Computed values

Crystal & Case & Method & Remark & Result \\
\hline
reaction Mo(cyclo[CCHCHCHCH])CpCl2* → MoCpCl2* + cyclo[CCHCHCHCH]* on Mo(110) & - & optB88-vdW//rev-vdW-DF2 & this method puts whole depositions too far uphill & reaction energy (each species adsorbed separately) 0.52 eV \\
stepped (0001) surface of 4H-SiC (bilayer step height), all other surface sites capped by H & reaction CH3* + H* → CH2* + H2(g) (elimination from an adsorbed fragment; the group's H leaves with the other site's H, and its C atom bonds to that site) at an atom of a step's edge and a top atom bonded to it (C-CH3 and Si-H), 2.62 nm² supercell & rev-vdW-DF2//r²SCAN+rVV10 & not checked against measurements & reaction energy (to the separated products) 2.23 eV; reaction energy (to the adsorbed products, before desorption) 2.19 eV; desorption energy of the gaseous product 0.04 eV \\
amorphous MoO$_3$, OH coverage 4.1 nm⁻² (native MoOx model) & reaction O-H* + Hf(NMe2)4 → O-Hf(NMe2)3* + HNMe2 (Hf(NMe2)4 = tetrakis(dimethylamido)hafnium) at a full inhibitor layer of ethanol (bound by EtOH + OH* → C2H5O* + H2O; 3.4 per nm²), less one molecule per cell,, surface cell area 1.46 nm² & rev-vdW-DF2//r²SCAN+rVV10 & not checked against measurements; may be too low, as electrons probably enter the slab's coarsely sampled conduction band; one patch of a glass that a learned potential made & reaction energy (from the separated reactants to the adsorbed products) -2.65 eV; reaction energy (from the separated reactants to the separated products) -1.63 eV \\
B- and P-doped silica glass with B:P:Si = 3:2:14 (simulated as Si$_{28}$B$_6$P$_4$O$_{75}$) & reaction P=O + NH3 → P(NH2)-OH of one molecule with one P=O bond, at one 1.46 Å bond picked for a low product, with the attacked P bonded to 4 O, and the double bond's O to 1 P & rev-vdW-DF2 on r²SCAN+rVV10 geometries & the same calculation in r2SCAN+rVV10 missed its lab check on reaction energies; the glass is a bond-switching model; other bonds change too & reaction energy (from the free gas and the empty glass, negative if favourable) -0.14 eV \\
*CHCCHCHCHCHO → *CHCCHCCHCHO + *H over Ru(0001) & - & r²SCAN+rVV10//rev-vdW-DF2 & not checked against measurements & reaction energy (each species adsorbed separately) -0.40 eV \\
amorphous Al$_2$O$_3$ with 7.2 OH/nm² & reaction [C6H6N]* + Mo(NtBu)2(NMe2)2 → NMe2* + [C6H6N]Mo(NtBu)2(NMe2) (Mo(NtBu)2(NMe2)2 = bis(tert-butylimido)bis(dimethylamido)molybdenum) at a full inhibitor layer of aniline (bound by aniline + OH* → C6H6N* + H2O; 4.5 per nm²), surface cell area 1.11 nm² & rev-vdW-DF2//r²SCAN+rVV10 & not checked against measurements; a surface atom is drawn up, over an unknown barrier; one patch of a glass that a learned potential made; the slab has a lower form & reaction energy (from the separated reactants to the separated products) 3.24 eV \\
the reaction CH2C(CH2)N* → CH2CN* + CH2* on Ni-terminated δ-Ni2Si(100) (axes b < a < c) & - & r²SCAN+rVV10//rev-vdW-DF2 & not checked against measurements & reaction energy (each species adsorbed separately) 0.46 eV \\
the reaction CCHCHCHC* → CCHCHCC* + H* on Rh(211) & - & rev-vdW-DF2 & not checked against measurements & reaction energy (each species adsorbed separately) 0.41 eV \\
*CH$_3$CH$_2$CH$_2$CH$_2$ → *CH$_3$CH$_2$CH$_2$CH + *H over Co(0001) & - & rev-vdW-DF2 & not checked against measurements & reaction energy (each species adsorbed separately) -0.11 eV \\
2×1-reconstructed Si(001), otherwise Cl-terminated & reaction BH3(g) → BH2* + H* (dissociative adsorption) at the two atoms of one dimer (bare Si and bare Si), 2.36 nm² supercell & r²SCAN+rVV10 & not checked against measurements & reaction energy (from the separated reactants to the product) -2.33 eV \\
WO(OH)* → WO* + OH* on W(110) & - & r²SCAN+rVV10//rev-vdW-DF2 & this method puts whole depositions too far uphill & reaction energy (each species adsorbed separately) 0.76 eV \\
decomposition of chemisorbed or physisorbed TiBr$_3$ to surface-bound TiBr$_2$ and Br on N/Ti-terminated TiN(100) & - & rev-vdW-DF2 & this method puts whole depositions too far uphill & reaction energy (each species adsorbed separately) 0.47 eV \\
amorphous Si$_3$N$_4$ film surface with NH$_2$ and NH site densities of 4.3 and 4.3 nm⁻², respectively & reaction N-H* + BuCHCH2 → N-(BuCHCH2·H)* (BuCHCH2 = 1-hexene), surface cell area 1.16 nm² & ωB97M-V//r²SCAN+rVV10 with a CCSD(T) cluster correction & not checked against measurements; its edge-sharing tetrahedra may be unusually reactive; one patch of a glass that a learned potential made; the slab has a lower form & reaction energy (from the separated reactants to the adsorbed products) -1.08 eV \\
*CCCHCO → *CCHCC + *O over Cu(111) & - & RPBE//rev-vdW-DF2 & not checked against measurements & reaction energy (each species adsorbed separately) 1.21 eV \\
a-SiO$_2$ & reaction Si-O + HCl → Si-Cl + H-O of one molecule with one Si-O bond, scission of a representative 1.62 Å bond, with 4 O around the attacked silicon and 2 Si subtending 142° at the leaving oxygen & PBE0-D3(BJ) on r²SCAN+rVV10 geometries & the same calculation in r2SCAN+rVV10 missed its lab check on reaction energies; a learned potential made the glass & reaction energy (from the free gas and the empty glass, negative if favourable) 1.26 eV \\
the reaction MoCl5* → MoCl4* + Cl* on Si-terminated hexagonal MoSi2(10-11) & - & optB88-vdW//rev-vdW-DF2 & this method puts whole depositions too far uphill; the surface itself rearranges & reaction energy (each species adsorbed separately) -0.59 eV \\
the reaction TaF5* → TaF4* + F* on Si-terminated TaSi2(10-12) & - & RPBE//rev-vdW-DF2 & this method puts whole depositions too far uphill & reaction energy (each species adsorbed separately) -0.35 eV \\
reaction Rh(Cp)* → Rh* + (Cp)* on Al/Rh-terminated RhAl(110) & - & rev-vdW-DF2 & this method puts whole depositions too far uphill & reaction energy (each species adsorbed separately) 0.84 eV \\
decomposition of chemisorbed or physisorbed AlFI$_2$ to surface-bound AlI$_2$ and F on Al/Ir-terminated IrAl(110) & - & RPBE//rev-vdW-DF2 & this method puts whole depositions too far uphill & reaction energy (each species adsorbed separately) 1.12 eV \\
amorphous Al2SiO5 & reaction Si-O + H2O → Si-OH + H-O of one molecule with one Si-O bond, at one 1.66 Å bond picked as typical, with the attacked Si bonded to 4 O, and the leaving O to 1 Si and 2 Al at angles of 106° and 116° to the bond & rev-vdW-DF2 on r²SCAN+rVV10 geometries & the same calculation in r2SCAN+rVV10 missed its lab check on reaction energies; a learned potential made the glass; other bonds change too; the search is unsure in glasses with a metal; the attacked bond doesn't fully break & reaction energy (from the free gas and the empty glass, negative if favourable) 0.92 eV \\
Cl atom transfer from adsorbed AlCl4 to the Al-terminated Al3Ti(110) surface, leaving AlCl3* & - & rev-vdW-DF2 & this method puts whole depositions too far uphill & reaction energy (each species adsorbed separately) -0.32 eV \\